Within r2SCAN meta-GGA, CrIr5 [Cmmm, No. 65] is found to have a compression modulus of 327 GPa.

YPt [Cmcm, No. 63] was studied in r2SCAN meta-GGA, where its compression modulus equals 110 GPa.

Within r2SCAN meta-GGA, EuSbO4 [P2_1/c, No. 14] is found to have a compression modulus of 153 GPa.

Within r²SCAN+rVV10, Ba2MgSnS5 [Cmc2_1, No. 36] is found to have a compression modulus of 42 GPa.

BiHP4O12 [P-1, No. 2] was studied in r2SCAN meta-GGA, where its compression modulus equals 36 GPa.

Cr2VS4 [Cm] was studied in r2SCAN meta-GGA, where its compression modulus equals 82 GPa.

MnCr2WO8 [Cmmm, No. 65] was studied in r²SCAN+U, where its compression modulus equals 230 GPa.

Within r2SCAN meta-GGA, Ti2Pt2AlSb [I-42d, No. 122] is found to have a compression modulus of 151 GPa.

Within r2SCAN meta-GGA, Ca2Cu2Au [C2/m, No. 12] is found to have a compression modulus of 55 GPa.

Within r2SCAN meta-GGA, Ca2ScHfO6 [P2_1/c, No. 14] is found to have a compression modulus of 149 GPa.

Within r²SCAN+rVV10, C5H5Ag2Cl2NS [P2_1/c, No. 14] is found to have a compression modulus of 23 GPa.

BaSrCaMg [P4mm, No. 99] was studied in r2SCAN meta-GGA, where its compression modulus equals 15 GPa.

Within r2SCAN meta-GGA, Rh2TaSn [I4/mmm, No. 139] is found to have a compression modulus of 223 GPa.

V2Co3Al [Cmmm, No. 65] was studied in r2SCAN meta-GGA, where its compression modulus equals 202 GPa.

CaGeO3 [P-1, No. 2] was studied in r2SCAN meta-GGA, where its compression modulus equals 74 GPa. Experimentally, CaGeO3 (P-1) has a bulk modulus of 82 GPa (wollastonite).

Within r2SCAN meta-GGA, RhIrGe4 [C2/c, No. 15] is found to have a compression modulus of 147 GPa.

Within r2SCAN meta-GGA, Ca2Rh2In3 [C2/m, No. 12] is found to have a compression modulus of 72 GPa.

Within r²SCAN+U, CrTiAsO6 [P-31c, No. 163] is found to have a compression modulus of 211 GPa.

Ca2LaAu2 [P4/mbm, No. 127] was studied in r2SCAN meta-GGA, where its compression modulus equals 49 GPa.

Ca2PtSi2 [C2/m, No. 12] was studied in r2SCAN meta-GGA, where its compression modulus equals 75 GPa.

Nb3Al3C [Fd-3m, No. 227] was studied in r2SCAN meta-GGA, where its compression modulus equals 188 GPa.

Within r2SCAN meta-GGA, Co4NiRhIr2 [P4/mmm, No. 123] is found to have a compression modulus of 232 GPa.

FeCo6 [C2/m, No. 12] was studied in r2SCAN meta-GGA, where its compression modulus equals 204 GPa.

Within r²SCAN+rVV10, TlPbI3 [Cmcm] is found to have a compression modulus of 22 GPa.

NH4V(HPO3)2 [Cmc21] was studied in r²SCAN+U+rVV10, where its compression modulus equals 57 GPa.

Within r2SCAN meta-GGA, Zn7Ga2 [P-31m, No. 162] is found to have a compression modulus of 79 GPa.

Within r²SCAN+rVV10, PrLuSe3 [Cmcm, No. 63] is found to have a compression modulus of 72 GPa.

Within r²SCAN+rVV10, Sr2CaSe3 [P-3m1, No. 164] is found to have a compression modulus of 49 GPa.

Within r2SCAN meta-GGA, Sr2Mg2Ga [C2/c, No. 15] is found to have a compression modulus of 28 GPa.

C6H15NO4 [P-3, No. 147] was studied in r²SCAN+rVV10, where its compression modulus equals 18 GPa.

Within r2SCAN meta-GGA, BaSrMg4 [F-43m] is found to have a compression modulus of 25 GPa.

Within r²SCAN+rVV10, C6H8CuIN2 [P2_1/c, No. 14] is found to have a compression modulus of 20 GPa.